1. GaSb(110) clean surface, neutral Bi atom on Sb's site, 1.58 nm² cell: r²SCAN+rVV10 mean Bi–host bond length with Bi in the top atomic layer 2.72 angstrom, d$_{mean}$ of the Bi–host bonds, Bi in the 2nd atomic layer 2.71 angstrom, average bond distance ⟨r⟩ to the surrounding host atoms for Bi in the third atomic plane 2.72 angstrom, average bismuth–host bond distance in the fourth atomic layer 2.70 angstrom, mean bond length ⟨d(Bi–host)⟩ for Bi at a site in the 6th atomic layer 2.70 angstrom